DFT results

compound & system & theory & remark & result \\
\hline
P42/nmc tetragonal HfO$_{2}$, Mg on 3.12% of cation sites, compensating O vacancies on 1.56% of O sites & +3% biaxial strain relative to the polar phase's (111) plane, lowest-energy orientation for this phase, one Hf$_{31}$MgO$_{63}$ SQS cell & r²SCAN+rVV10 & the tetragonal cell is distorted, and is tetragonal only on average & CN_eff(Mg) 4.9; average bond length of Mg 2.078 angstrom; CN_eff(Hf) 6.3; average bond length of Hf 2.121 angstrom; CN_eff(O) 3.2; average bond length of O 2.122 angstrom \\
Mg-doped monoclinic ZrO$_{2}$ (P21/c) with Mg on 3.12% of cation sites and charge-compensating vacancies on 1.56% of O sites & +1% biaxial strain relative to the polar phase's (111) plane, lowest-energy orientation for this phase, one Zr$_{31}$MgO$_{63}$ SQS cell & r²SCAN+rVV10 & the monoclinic phase is strongly distorted & CN_eff(Mg) 4.8; average bond length of Mg 2.034 angstrom; CN_eff(Zr) 6.6; average bond length of Zr 2.134 angstrom; CN_eff(O) 3.3; average bond length of O 2.128 angstrom \\